Calculations on Zn2Al2S5 [P21] with r²SCAN yield an average Zn vibrational frequency ω_av of 146 cm-1, an average Al vibrational frequency ω_av of 332 cm-1 and an average S vibrational frequency ω_av of 266 cm-1. With r²SCAN, we obtain for α-terbium sesquisulfide (remark: 4f levels left out) an energy above the convex hull of 0.0 meV atom⁻¹ and a theoretical density of 6.31 g/cm³. As measured, it has a density of 6.35 g/cm³ (type A, calculated (X-ray) density).